Calculated properties

thermal ALD of platinum films on Pt(111) from Pt(CH₃)₂(CO)₂, with CH₃CH(CH₃)OH as the second reactant (doses: 10 Pa for 2 s then 100 Pa for 10 s, with 5 s purges) was studied in a mean-field microkinetic model on r²SCAN+rVV10//rev-vdW-DF2 (worse than guessing on published processes) (remark: this model missed its lab check; the model has no sink for the precursor's carbon, so any that stays limits growth; unlimited, CVD-like growth from an endless supply of gas, with solid C favoured), where its net Pt loading per cycle at T = 300 °C equals 1000 atoms/nm² and its net Pt loading per cycle at T = 400 °C equals 23000 atoms/nm².